| Crystal | Space group | System | Method | Remark | Defect formation enthalpy ΔHf [eV] |
|---|---|---|---|---|---|
| Sr2Zn7In | P-4m2, #115 | neutral Sr vacancy, 30-atom cell, from the pure elements | r2SCAN+D4 | - | 3.34 |
| Ni7B3 | P63mc, #186 | neutral B vacancy, 40-atom cell, Ni-rich | SevenNet-l3i5 (machine-learned potential) | - | 0.09 |
| Ca3Pt2Ni7 | R-3m, #166 | neutral Ni-on-Pt antisite, 36-atom cell, from the pure elements | DFT (PBEsol) | - | 0.62 |
| Ba4PtPd2 | I-42d | neutral Pd vacancy, 28-atom cell, from the pure elements | DFT (PBEsol) | - | 0.67 |
| MgCd2SSe2 | Immm, #71 | neutral Mg vacancy, 30-atom cell, from the pure elements | HSE06 hybrid DFT | doubtful: it includes the strain energy of another functional's geometry | 4.86 |
| FeCoGaSi | F-43m | neutral Ga vacancy, 32-atom cell, from the pure elements | DFT-LDA | doubtful: it includes the strain energy of another functional's geometry | 0.97 |
| ordered Mg0.375Cd0.625Te | Pm, #6 | neutral Mg vacancy (site 2 of 3), 32-atom cell, from the pure elements | HSE06 hybrid DFT | doubtful: it includes the strain energy of another functional's geometry | 4.55 |
| Hf3SnN2 | P63/mmc, #194 | neutral Sn-on-Hf antisite (6-fold site), 36-atom cell, from the pure elements | r2SCAN meta-GGA | doubtful | 7.02 |